DFT results

## β-HfNBr in R-3m
HSE06+D3(BJ) results
remark: without LO-TO splitting
ω_max(Γ): 626 cm-1

## Cd2Ge2P3Sb in C2, No. 5
MS1 results
theoretical band gap: 0.68 eV